With r2SCAN on r2SCAN+rVV10 geometries, we obtain for a free-standing rutile (P42/mnm) SnO2(100) slab with 3 cation layers (no adsorbates) (remark: not checked against measurements) a specific surface energy (mean of both faces) of 1.45 J/m², an energy relative to bulk rutile (P42/mnm) of 918.6 meV per cation and an abs(E_vac(top face) − E_vac(bottom face)) of 0.00 eV. Calculations on an isolated HfO2(100) slab of 7 cation layers cleaved from the bulk polar orthorhombic Pmn21 phase (clean slab, indexed to a 3.4 × 5.1 × 3.8 Å bulk cell) with r2SCAN+rVV10 (remark: not checked against measurements; it may have no barrier to the lower form; only metastable) yield a specific surface energy (mean of both faces) of 2.23 J/m², an energy with respect to the bulk monoclinic (P21/c) phase of 881.5 meV per cation, an energy relative to the most stable structure found for this film of 76 meV per cation and an abs(E_vac(top face) − E_vac(bottom face)) of 0.00 eV. With rev-vdW-DF2, we obtain for the (110) surface plane of AlPd (space group P213) (outer planes as cut: Al/AlPd/Pd/Pd at depths of 0.0/0.7/1.4/1.7 Å) (remark: not checked against measurements) a specific surface energy of 1.84 J/m². With PBEsol on r2SCAN+rVV10 geometries, we obtain for a free-standing (110) film of 2 cation layers cut from non-polar orthorhombic (Pbcn) ZrO2 (indexed on a 5.0 × 5.6 × 5.2 Å cell, bare, held to its symmetry) (remark: not checked against measurements; the Pbcn crystal isn't quite a minimum; keeps its phase only while its symmetry is held) a specific surface energy (mean of both faces) of 1.30 J/m², an energy with respect to the bulk monoclinic (P21/c) phase of 949.6 meV per cation and an abs(E_vac(top face) − E_vac(bottom face)) of 0.00 eV. Calculations on a free-standing θ-Al2O3(001) slab (C2/m) with 6 cation layers (Miller indices referred to a 11.8 × 2.9 × 5.6 Å cell, 2×1 surface cell, 2 H2O adsorbed per 34 Å² cell on each surface) with r2SCAN on r2SCAN+rVV10 geometries (remark: the same calculation in r2SCAN+rVV10 missed its lab check) yield a specific surface energy (mean of both faces, relative to the crystal and free H2O at 0 K) of -0.24 J/m² and an adsorption energy per H2O relative to the bare film (negative if favorable) of -2.927 eV. Calculations on a freestanding (-111)-oriented monoclinic Hf0.5Zr0.5O2 (P21/c) thin film with a thickness of 5 cation layers (alternating Hf and Zr planes, 4 O replaced by NH per 44 Å² cell on each surface) with one-shot HSE06 on r2SCAN+rVV10 orbitals and geometries (remark: not checked against measurements) yield a specific surface energy (mean of both faces, relative to the crystal and free NH3 and H2O at 0 K) of 2.65 J/m², a total energy referenced to the monoclinic (P21/c) bulk crystal and isolated NH3 and H2O at T = 0 K of 727.6 meV per cation and an energy per O-to-NH exchange on the clean film by reaction with NH3 and loss of H2O (products minus reactants) of 1.076 eV. With RPBE//rev-vdW-DF2, we obtain for the (101) surface of Rh2Si (space group Pnma) (outer planes as cut: Si/Rh/Rh/Rh at depths of 0.0/0.2/0.5/0.7 Å, number 1 by rising energy of 2 such terminations, which differ deeper down, axes: 5.5 × 3.9 × 7.4 Å) (remark: not checked against measurements) a specific surface energy (at mid-range chemical potentials) of 1.72 J/m². With LDA on r2SCAN+rVV10 geometries, we obtain for the 10-cation-layer free-standing (11-20) slab of hexagonal wurtzite GaN (P63mc) (1 HCl adsorbed on each surface per 29 Å² cell) (remark: not checked against measurements) a specific surface energy (mean of both faces, relative to the crystal and free HCl at 0 K) of 0.46 J/m², a formation energy from bulk wurtzite (P63mc) and free HCl molecules at 0 K of 82.5 meV per cation and an adsorption energy per HCl relative to the bare film (negative if favorable) of -2.821 eV. With r2SCAN on r2SCAN+rVV10 geometries, we obtain for a free-standing (101) film of 4 cation layers cut from anatase (I41/amd) TiO2 (2×1 cell, with 5 H2O taken up on each face per 39 Å² cell) (remark: the same calculation in r2SCAN+rVV10 missed its lab check) a specific surface energy (mean of both faces, relative to the crystal and free H2O at 0 K) of -0.93 J/m² and an adsorption energy per H2O relative to the bare film (negative if favorable) of -0.772 eV. With r2SCAN+rVV10//rev-vdW-DF2, we obtain for the (301) surface of CoSi (space group P213) (outer planes as cut: Co/Si/Si/Si2 at depths of 0.0/0.3/0.4/0.6 Å) (remark: not checked against measurements) a specific surface energy (at mid-range chemical potentials) of 2.70 J/m². Calculations on the (10-10) surface plane of tantalum disilicide (TaSi2) (space group P6422) (outer planes as cut: Si2/Si/Ta2/Si at depths of 0.0/0.7/1.4/2.2 Å) with rev-vdW-DF2 (remark: not checked against measurements) yield a specific surface energy (at mid-range chemical potentials) of 2.18 J/m², a specific surface energy (Si-poor limit) of 2.25 J/m² and a specific surface energy (Si-rich limit) of 2.11 J/m². With r2SCAN+rVV10, we obtain for the 6-cation-layer free-standing (10-10) slab of hexagonal wurtzite AlN (P63mc) (no adsorbates) (remark: not checked against measurements) a specific surface energy (mean of both faces) of 2.64 J/m², an excess energy over wurtzite bulk (P63mc) of 423.8 meV per cation and an abs(E_vac(top face) − E_vac(bottom face)) of 0.00 eV. Calculations on a (100) slab in vacuum with 7 cation layers cleaved from bulk rock-salt MgO (space group Fm-3m) (surface cell: 3 × 3, adsorbates: none) with one-shot HSE06 on r2SCAN+rVV10 orbitals and geometries (remark: not checked against measurements) yield a specific surface energy (mean of both faces) of 0.98 J/m² and an energy relative to the bulk rock salt (Fm-3m) phase of 152.9 meV per cation. With r2SCAN on r2SCAN+rVV10 geometries, we obtain for a freestanding (110) film of cubic-phase CeO2 (fluorite, space group Fm-3m) with a thickness of 8 cation layers (no adsorbates) (remark: not checked against measurements) a specific surface energy (mean of both faces) of 1.22 J/m², an energy relative to the bulk cubic (fluorite, Fm-3m) phase of 395.5 meV per cation and an abs(E_vac(top face) − E_vac(bottom face)) of 0.00 eV. Calculations on the (111) surface of HfSi (space group Pnma) (outer planes as cut: Hf/Si/Hf/Hf at depths of 0.0/0.1/0.4/0.7 Å, axes: 6.9 × 3.8 × 5.2 Å) with rev-vdW-DF2 (remark: not checked against measurements) yield a specific surface energy (at mid-range chemical potentials) of 2.36 J/m², a specific surface energy (Si-poor limit) of 2.23 J/m² and a specific surface energy (Si-rich limit) of 2.49 J/m². Calculations on the (101) surface plane of dinickel silicide (Ni2Si) (space group Pnma) (outer planes as cut: Ni/Ni/Ni/Si at depths of 0.0/0.1/0.4/0.7 Å, axes: 5.0 × 3.7 × 7.0 Å) with rev-vdW-DF2 (remark: not checked against measurements) yield a specific surface energy (at mid-range chemical potentials) of 2.65 J/m², a specific surface energy (Si-poor limit) of 2.54 J/m² and a specific surface energy (Si-rich limit) of 2.75 J/m².